## rhombohedral NaHg6F12 (R-3)
r2SCAN results
abs. cross section per particle volume (small sphere in water, 400–700 nm): 0.96 μm²/μm³
abs. cross section per particle volume (small sphere in water, 700–1350 nm): 22 μm²/μm³

## hexagonal Hf2Zn3Al (P6_3/mmc)
r2SCAN results
abs. cross section per particle volume (small sphere in water, 400–700 nm): 17 μm²/μm³
abs. cross section per particle volume (small sphere in water, 700–1350 nm): 5.7 μm²/μm³

## rhombohedral Sr2Au15Sn2 (R-3m)
r2SCAN results
abs. cross section per particle volume (small sphere in water, 400–700 nm): 23 μm²/μm³
abs. cross section per particle volume (small sphere in water, 700–1350 nm): 3.8 μm²/μm³

## rhombohedral Ca2Al3Si (R-3m)
r2SCAN results
abs. cross section per particle volume (small sphere in water, 400–700 nm): 15 μm²/μm³
abs. cross section per particle volume (small sphere in water, 700–1350 nm): 5.0 μm²/μm³

## orthorhombic ScAuZn (Immm)
r2SCAN results
abs. cross section per particle volume (small sphere in water, 400–700 nm): 22 μm²/μm³
abs. cross section per particle volume (small sphere in water, 700–1350 nm): 6.1 μm²/μm³

## ScCoAs2 (P4/nmm)
r2SCAN results
abs. cross section per particle volume (small sphere in water, 400–700 nm): 16 μm²/μm³
abs. cross section per particle volume (small sphere in water, 700–1350 nm): 5.1 μm²/μm³

## rhombohedral Au6Zn8Sn (R-3)
r2SCAN results
abs. cross section per particle volume (small sphere in water, 400–700 nm): 13 μm²/μm³
abs. cross section per particle volume (small sphere in water, 700–1350 nm): 3.5 μm²/μm³

## orthorhombic Sr2NiB10 (Pbam)
r2SCAN results
abs. cross section per particle volume (small sphere in water, 400–700 nm): 17 μm²/μm³
abs. cross section per particle volume (small sphere in water, 700–1350 nm): 2.7 μm²/μm³

## Sr3YS4 (Cmmm)
r²SCAN+rVV10 results
abs. cross section per particle volume (small sphere in water, 400–700 nm): 2.4 μm²/μm³
abs. cross section per particle volume (small sphere in water, 700–1350 nm): 29 μm²/μm³

## hexagonal CeNi3 (P6_3/mmc)
r2SCAN results
abs. cross section per particle volume (small sphere in water, 400–700 nm): 12 μm²/μm³
abs. cross section per particle volume (small sphere in water, 700–1350 nm): 3.2 μm²/μm³

## Ti4Co3Zn (Pmmm)
r2SCAN results
abs. cross section per particle volume (small sphere in water, 400–700 nm): 9.4 μm²/μm³
abs. cross section per particle volume (small sphere in water, 700–1350 nm): 5.7 μm²/μm³

## orthorhombic YCoAl2 (Cmcm)
r2SCAN results
abs. cross section per particle volume (small sphere in water, 400–700 nm): 16 μm²/μm³
abs. cross section per particle volume (small sphere in water, 700–1350 nm): 6.1 μm²/μm³

## orthorhombic Rh4InAs3 (Imm2)
r2SCAN results
abs. cross section per particle volume (small sphere in water, 400–700 nm): 14 μm²/μm³
abs. cross section per particle volume (small sphere in water, 700–1350 nm): 4.4 μm²/μm³

## tetragonal MgIr3Al2 (P4/mmm)
r2SCAN results
abs. cross section per particle volume (small sphere in water, 400–700 nm): 18 μm²/μm³
abs. cross section per particle volume (small sphere in water, 700–1350 nm): 9.4 μm²/μm³

## tetragonal ScPt6Sn (P4/mmm)
r2SCAN results
abs. cross section per particle volume (small sphere in water, 400–700 nm): 9.7 μm²/μm³
abs. cross section per particle volume (small sphere in water, 700–1350 nm): 2.7 μm²/μm³

## trigonal AgAuTa2S4 (P-3m1)
r2SCAN results
abs. cross section per particle volume (small sphere in water, 400–700 nm): 11 μm²/μm³
abs. cross section per particle volume (small sphere in water, 700–1350 nm): 3.7 μm²/μm³

## C14 HfFe2 (P6_3/mmc)
r2SCAN results
abs. cross section per particle volume (small sphere in water, 400–700 nm): 12 μm²/μm³
abs. cross section per particle volume (small sphere in water, 700–1350 nm): 3.7 μm²/μm³

## rhombohedral La2Pd15Ag2 (R-3m)
r2SCAN results
abs. cross section per particle volume (small sphere in water, 400–700 nm): 16 μm²/μm³
abs. cross section per particle volume (small sphere in water, 700–1350 nm): 5.4 μm²/μm³

## orthorhombic La5RuSi2 (Pbam)
r2SCAN results
abs. cross section per particle volume (small sphere in water, 400–700 nm): 14 μm²/μm³
abs. cross section per particle volume (small sphere in water, 700–1350 nm): 5.2 μm²/μm³

## HfZr3Ru4 (Pmmm)
r2SCAN results
abs. cross section per particle volume (small sphere in water, 400–700 nm): 10 μm²/μm³
abs. cross section per particle volume (small sphere in water, 700–1350 nm): 4.6 μm²/μm³

## MgHfCoNi (F-43m)
r2SCAN results
abs. cross section per particle volume (small sphere in water, 400–700 nm): 17 μm²/μm³
abs. cross section per particle volume (small sphere in water, 700–1350 nm): 6.2 μm²/μm³

## orthorhombic Ni5B16 (Pmma)
r2SCAN results
abs. cross section per particle volume (small sphere in water, 400–700 nm): 16 μm²/μm³
abs. cross section per particle volume (small sphere in water, 700–1350 nm): 5.6 μm²/μm³

## Ca7Pd3 (P63mc)
r2SCAN results
abs. cross section per particle volume (small sphere in water, 400–700 nm): 46 μm²/μm³
abs. cross section per particle volume (small sphere in water, 700–1350 nm): 5.5 μm²/μm³

## tetragonal Ag3FeO4 (I-42m)
r²SCAN+U results
abs. cross section per particle volume (small sphere in water, 400–700 nm): 8.7 μm²/μm³
abs. cross section per particle volume (small sphere in water, 700–1350 nm): 32 μm²/μm³